Task: estimate the PBEsol with the coupling to phonons result for CoAlSi in F-43m.
Answer: electronic specific heat coefficient γ 7.32 mJ/(mol K²)

Task: estimate the PBEsol with the coupling to phonons result for C14 Laves phase KNa2.
Answer: electronic specific heat coefficient γ 4.65 mJ/(mol K²)

Task: estimate the PBEsol with the coupling to phonons result for Li2PtGa in F-43m.
Answer: electronic specific heat coefficient γ 4.56 mJ/(mol K²)

Task: estimate the PBEsol with the coupling to phonons result for CsCl-type RhBe.
Answer: electronic specific heat coefficient γ 4.65 mJ/(mol K²)